DFT results

Calculations on dissociative electron ionisation of isolated ZrCl(NH2)3 (products: ZrCl(NH2)2, NH2⁺, 2 e⁻) with B2GP-PLYP-D3(BJ)//ωB97X-D3(BJ) (remark: not checked against measurements) yield a 0 K thermochemical limit for the reaction of 15.36 eV.
With HSE06, we obtain for a complex of a missing nitrogen atom and substitutional oxygen on the nitrogen site in β-Si3N4 (lowest-energy configuration for each charge state) (remark: the pair may not be bound; not checked against measurements) a lowest principal value of the elastic dipole tensor for q = +2, EF = E_VBM (positive = expansive) of -15.8 eV, an intermediate principal double-force moment of the defect (elastic dipole, positive = expansive), charge +2, Fermi level at the top of the valence band of -4.6 eV and a P_max(q = +2, EF = E_VBM), largest eigenvalue of the elastic dipole tensor (positive = expansion) of 8.6 eV.
With ωB97X-D3(BJ), we obtain for an intermediate in the gas-phase ligand-exchange reaction BCl3 + AlI3 → BCl2I + AlClI2 (singlet state, after bond formation but before bond cleavage) a ΔS(298 K, 1 bar) relative to separated reactants of -157.3 J/(mol K) and a Hirshfeld partial charge summed over the first reactant's atoms of -0.08 e.
Calculations on interstitial F next to interstitial F in diamond cubic Si (Fd-3m) (in its lowest form at each charge) with r2SCAN (remark: the pair may not be bound; one charge would lose its carrier to a band) yield a charge-state transition level (2+/0) referenced to the VBM of -0.26 eV, a pressure derivative of the (+2/0) level position above the valence-band maximum of -34 meV/GPa and a d[EC − ε(+2/0)]/dP of 17 meV/GPa.
Calculations on Si-H bond cleavage in SiH2(GeH3)-H (SiGe cluster model) by aqueous OH⁻ (associative attack at 1 molar etchant, with 3 more water molecules included explicitly) with DLPNO-CCSD(T)/CBS//B3LYP-D4 plus ωB97M-V/SMD solvation (remark: this method missed its lab check; the change with temperature is unreliable) yield a decadic logarithm of the Eyring–Polanyi rate per bond in s⁻¹ at 80 °C with etchant at 1 mol dm⁻³ of 0.2.
Calculations on intermetallic Zr2Ni2Sn (P42/mnm, No. 136) (r2SCAN lattice parameters and atomic positions) with PBEsol yield a ⟨vF⟩ of 2.78 ×10⁵ m/s.
Calculations on Ir self-diffusion in bulk fcc Ir with PBEsol (remark: the same calculation in r2SCAN missed its lab check) yield a formation energy of an Ir vacancy, E_f^vac of 1.91 eV and an Ir self-interstitial atom formation energy of 9.79 eV.
With r2SCAN+rVV10, we obtain for F-covered Al(111) at a coverage of 7.3 F atoms/nm², starting from the clean surface (0.83 nm² supercell) (remark: a rebuilt layer, which a real surface needn't reach; from a provisional projection) a mean ICOHP of the intact Al–Al back bonds before modification, for surface Al bonded to 1 F of the added atoms of -1.92 eV and an ICOHP_avg,after of retained Al–Al back bonds for surface Al coordinated by 1 added F of -2.07 eV.
Calculations on wurtzite AlN with Sc on 50% of the cation sites ((0001) film at +2% biaxial strain, one quasi-random Al24Sc24N48 cell, lowest unconstrained path found for polarization reversal in 48 formula units) with r2SCAN+rVV10 yield a volume per cation site (TS) of 23.00 Å^3, a c/a ratio at the transition state of 1.291 and a calculated bandgap energy (at the transition state) of 1.50 eV.
With r2SCAN ΔSCF, we obtain for a complex of a missing oxygen atom and substitutional magnesium on the aluminum site in α-Al2O3 (charge +1, atom: Mg with 5 O at 1.91 to 2.06 Å, part of the defect) (remark: such values missed their lab check, which had only other elements; the frozen core may make Mg's shifts 10 to 20% too large) a Mg 2p XPS chemical shift vs. Mg on the Al site (q = -1) of 1.41 eV, an initial-state contribution to the Mg 2p core-level shift relative to substitutional Mg on the Al site in charge state -1 of 1.42 eV and a final-state relaxation contribution to the Mg 2p BE shift (reference: Mg on the Al sublattice at charge -1) of -0.01 eV.
With B2GP-PLYP-D3(BJ)//ωB97X-D3(BJ), we obtain for gaseous CoCl2(AsH3)⁺ (quintet, cation of: (arsine)dichlorocobalt) (remark: the triplet is spin-contaminated, so the true gap may differ much; a ground state's spin is unsure) a triplet–quintet electronic energy gap, E(triplet) − E(quintet) of 0.21 eV.
Calculations on a vacancy of Zn next to interstitial H in zinc-blende ZnS (F-43m) (in its lowest form at each charge) with DD-r2SCAN (remark: not checked against measurements) yield a V_rel (q = -1, EF = VBM) of -4.6 Å^3, a ΔV_rel (q = -1, EF = EC) of -14.5 Å^3, a biaxial strain coefficient of the formation energy ((001) plane, tensile strain positive) in charge state -1, Fermi energy at the valence-band maximum of 18 meV/%, a strain derivative of the defect formation energy for uniaxial stress along [110] (tensile strain positive), charge state -1, EF at the VBM, minimum over defect orientations of 2 meV/% and a maximum strain derivative of the defect formation energy over orientations, uniaxial tension along [110], charge state -1, Fermi level at the VBM of 17 meV/%.
Calculations on gaseous Bi(OH)2 (name: dihydroxobismuth) with ωB97X-D3(BJ) yield a center–ligand internuclear distance R(Bi–O) of 2.061 Å and an oxygen–bismuth–oxygen angle of 96 degrees.
Calculations on the aqueous cleavage of the Si-Si bond of SiH2-SiH2 in the ring SiH2(SiH2)4 (a cluster model of amorphous silicon) by F⁻ (associative attack at 1 molar etchant, with 3 more water molecules included explicitly) with ωB97M-V/SMD//B3LYP-D4 (remark: this method missed its lab check; the change with temperature is unreliable) yield an activation free energy at 80 °C (largest rise from the reactants or any earlier minimum) of 91.9 kJ/mol and a decadic logarithm of the Eyring–Polanyi rate per bond in s⁻¹ at 80 °C with etchant at 1 mol dm⁻³ of -0.7.
With HSE06-D3//r2SCAN+rVV10, we obtain for atomic O adsorbed on α-cristobalite SiO2(101) with 4.9 Si-H per nm² (areal density of adsorbates: 0.61 nm⁻²) (remark: not checked against measurements; at best metastable, as a reacted form is lower in r2SCAN+rVV10; a bond of the surface opens) an E_slab+ads − E_slab − E_ads,free of -1.04 eV and an adsorption energy relative to ½ O2 of 1.67 eV.
With r2SCAN+rVV10//rev-vdW-DF2, we obtain for the elementary step *Al(CH3)3 + *MoOF4 → *Al(CH3)3F + *MoOF3 on the Mo(110) surface (remark: this method puts whole depositions too far uphill) a ΔE_rxn (species adsorbed separately) of -0.34 eV.
With CCSD(T)//ωB97X-D3(BJ), we obtain for the gas-phase dissociative electron attachment e⁻ + AlMe(SH) → AlMe + SH⁻ (remark: not checked against measurements) a 0 K thermochemical limit for the reaction of 0.26 eV.
Calculations on the Σ5 (110)/(7-10)[001] asymmetric tilt grain boundary in rock-salt TiN with PBEsol + Landauer transport (remark: the same calculation in r2SCAN missed its lab check on pure metals' clean boundaries) yield a resistance–area product (RA) of 1.82 fΩ m², a R̄ (incident from (110) grain) of 70.1 %, a R̄ (incident from (7-10) grain) of 67.0 % and a conductance per area from the Landauer formula of 0.3759 ×10¹⁵ S/m².
With PBE0-D3(BJ), we obtain for gaseous Cu(acac)(PMe3) (acac: acetylacetonato) a dipole moment of 3.49 D, an energy of the highest occupied molecular orbital of -5.52 eV, a calculated HOMO-LUMO separation of 5.09 eV, a vibrational zero-point energy of 595.5 kJ/mol, a S°_298 of 558 J/(mol K) and a harmonic wavenumber of the strongest infrared band of 1657 cm^-1.
With ωB97M-V/C-PCM//B3LYP-D4, we obtain for the aqueous cleavage of the Si-Cl bond of Si(OSiH3)3-Cl (a cluster model of SiO2 with leftover Cl) by HF (reactants plus 3 explicit H2O, etchant conc. 1 M, direct non-adduct route) (remark: this method missed its lab check) a Gibbs energy change ΔG for forming the prereaction complex from the separated reactants at 25 °C of 42.4 kJ/mol, a G(TS) − G(separated reactants) at 25 °C for forming Si-F, breaking Si-Cl and transferring H of 63.0 kJ/mol and a relative Gibbs energy of the post-reaction complex (25 °C, separated reactants as zero) of -15.1 kJ/mol.
Calculations on Cu (Fm-3m, No. 225) (fully relaxed (001)[100] shear deformation) with RPBE (remark: the same calculation in r2SCAN missed its lab check) yield an ideal shear strength τ_max (first peak of true stress vs. strain) of 5.52 GPa.
With r2SCAN (VASP), we obtain for magnesium replacing indium at the intrinsic stacking fault on the (111) plane in indium arsenide (InAs) (F-43m, No. 216) (charge state -1, relative to its bulk site on the lower-energy side of the polar fault) (remark: not checked against measurements; uncertain by about 0.005 eV from the potential step across the fault) an E_seg (hexagonal stacking, 0.4 Å from the fault midplane toward the cation face) of 0.008 eV, a relative defect energy ΔE at a hexagonal (h) site 3.1 Å from the fault mid-plane towards the anion-polar face of -0.005 eV, an E_site at d = 4.0 Å from the fault center (cation-face side, cubic layer) of 0.026 eV and an E_site at d = 11.1 Å from the fault center (cation-face side, cubic layer) of 0.029 eV.
With optB88-vdW//rev-vdW-DF2, we obtain for vanadium fluoride (VF4) (P21/c, No. 14) (remark: not checked against measurements; has imaginary modes; open d shells are described poorly without a U) a Gibbs free energy of formation at 200 °C from solid V and F2 gas at 1 bar (harmonic approximation) of -2.647 eV per atom, a Gibbs free energy of formation at 300 °C from solid V and F2 gas at 1 bar (harmonic approximation) of -2.584 eV per atom and a Gibbs free energy of formation at 400 °C from solid V and F2 gas at 1 bar (harmonic approximation) of -2.521 eV per atom.
Calculations on scission of the Si–N bond in a corner SiF-NH moiety of the Si4(NH)6 cage, a molecular model of silicon nitride with H substituents at the remaining corners, by aqueous F⁻ (associative attack at 1 molar etchant, with 3 more water molecules included explicitly) with r2SCAN-D4/SMD//B3LYP-D4 (remark: this method missed its lab check; the change with temperature is unreliable; ωB97M-V's Si-N barriers are far below those from measured etch rates) yield a decadic logarithm of the Eyring–Polanyi rate per bond in s⁻¹ at 80 °C with etchant at 1 mol dm⁻³ of 3.0.